trigonal Ca₃SiS (No. 156) by HSE06 => computed band gap 1.46 eV